Calculated properties

## Hf6Co16Si7 [Fm-3m], (100) surface
DFT-r2SCAN results
surface energy per unit area: 2.54 J m-2

## Ti2Nb3B6 [Cmmm, no. 65], species: O2
DFT-r2SCAN results
energy liberated on incorporation of O2: 10.37 eV per molecule
gravimetric O2 uptake in the first step: 2.0 %

## LiSnF5 [C2/c]
derived from the RPA on formation and cohesion (on r²SCAN's orbitals) results
RPA-calculated energy of formation per atom of fluorine: -3.86 eV

## Nb7S8 [P3m1, no. 156]
DFT-r2SCAN results
remark: the magnetic order is undecided
net spin moment: 0.00 μB/atom

## Rh2AgZn3 [Cmmm, no. 65]
DFT-r2SCAN results
formation energy per atom: -0.37 eV per atom

## Ti2NiSi2 [C2/m, no. 12]
DFT-r2SCAN results
compression modulus: 171 GPa

## Th3Pt4 [R-3, no. 148]
DFT-r2SCAN results
density ρ: 15.41 g/cm³
E_compound − E_competing phases: 9 meV atom⁻¹
E_coh: 7.10 eV per atom
Fermi-level density of states: 0.61 per eV per atom

## Nd2Th3 [R-3m], (0001) surface
DFT-r2SCAN results
WF: 3.44 eV

## CaMg4Pd2 [P42/mnm, no. 136]
DFT-r2SCAN results
formation energy per atom: -0.47 eV per atom

## Ga4V2O9 [P-3c1, no. 165]
r²SCAN+U results
maximum local magnetic moment: 1.53 μ_B
magnetic polarization J: 0.00 T
E(lowest non-FM order) − E(FM): -3 meV per magnetic atom

## Co3In2Sn2 [Immm]
DFT-r2SCAN results
modulus of rigidity: 62 GPa
Young modulus: 159 GPa

## 2H-gallium monoarsenide
r²SCAN+rVV10 results
formation energy per atom: -0.43 eV per atom
measured: GaAs (F-43m): formation enthalpy = -71 kJ/mol (298 K)

## ordered WTe0.5Se1.5 [P3m1, no. 156]
the RPA on the volume (on r²SCAN's orbitals) results
volume in the random-phase approximation: 21.79 A^3/atom

## MgBeSi2P4 [I-4, no. 82]
diffusion Monte Carlo on cohesion (with LDA's fixed nodes, against r²SCAN) results
change in cohesive energy on going from DFT to diffusion QMC: -0.09 eV per atom

## Tm3Zr [P63/mmc, no. 194]
DFT-r2SCAN results
remark: 4f moments left out
maximum local magnetic moment: 0.61 μ_B
magnetic polarization J: 0.17 T
magnitude of the spin polarization at the Fermi level: 48 %
E(lowest non-FM order) − E(FM): 7 meV per magnetic atom

## Hf9W4As [P63/mmc, no. 194]
DFT-r2SCAN results
volume per atom: 20.2 A^3/atom

## barium oxide chloride [P63mc, no. 186]
DFT-r2SCAN results
net spin moment: 0.00 μB/atom

## MgNi4O8 [R-3m]
r²SCAN+U results
remark: with a gain too small to trust
pitch length of the magnetic spiral: 16 angstrom
deviation from collinearity of the nearest mutually rotated spins in the spin spiral: 63 degrees
twist rate of the spin spiral: 224 ° per nm

## rock-salt ScS [Fm-3m]
DFT-PBEsol results
net spin moment: 0.00 μB/atom

## Y3N2(01-15) [R-3m, no. 166]
DFT-r2SCAN results
WF: 2.56 eV

## Tl2VF6 [I4/mmm, no. 139]
DFT-r2SCAN results
remark: the magnetic order is undecided
net spin moment: 0.11 μB/atom

## CoIn2 [Fddd, no. 70]
DFT-PBEsol results
density ρ: 9.04 g/cm³
E_compound − E_competing phases: 39 meV atom⁻¹
Fermi-level density of states: 0.76 per eV per atom
measured: density = 8.68 g/cm³ (CuMg2 type)

## rock-salt hafnium(III) nitride [Fm-3m, no. 225]
the RPA on formation and cohesion (on r²SCAN's orbitals) results
cohesive energy E_coh from ACFDT-RPA: 7.33 eV per atom
E_f (RPA): -1.768 eV per atom
measured: cohesive energy = 8.03 eV per atom (NaCl type), formation enthalpy = -88.24 kcal/mol (cubic)

## ordered W0.5Mo0.5O2 [Cmmm, no. 65]
r²SCAN+U results
volume per atom: 11.8 A^3/atom

## SrSn3Te4 [R-3m, no. 166]
r²SCAN+rVV10 results
theoretical electronic band gap: 0.60 eV

## Ba2Ru2O7 [Fd-3m, no. 227]
PBEsol+DMFT at 600 K, paramagnetic results
maximum instantaneous local moment along a single axis (DMFT): 2.59 μ_B
largest screened local moment along one axis from paramagnetic DMFT: 2.22 μ_B
E_g (DMFT, paramagnetic): 0.0 eV

## Bi7Ta3O18 [P1, no. 1]
DFT-r2SCAN results
net spin moment: 0.00 μB/atom

## PdIrO4(10-1) [P2/m, no. 10]
DFT-r2SCAN results
WF: 6.90 eV

## MnPt2Al4 [R-3m, no. 166]
DFT-r2SCAN results
density ρ: 8.54 g/cm³
E_compound − E_competing phases: -19 meV atom⁻¹
E_coh: 5.02 eV per atom
Fermi-level density of states: 0.24 per eV per atom

## HfAuGa(0001) [P-6m2, no. 187]
DFT-r2SCAN results
surface energy per unit area: 1.69 J m-2

## magnesium chromite [Fd-3m, no. 227]
DFT-PBEsol results
maximum local magnetic moment: 2.29 μ_B
magnetic polarization J: 0.00 T
E(lowest non-FM order) − E(FM): -82 meV per magnetic atom
measured: ordered moment = 2.63 μB (for Cr, 4.2 K)

## DyThNi4 [F-43m]
DFT-r2SCAN results
modulus of rigidity: 49 GPa
Young modulus: 130 GPa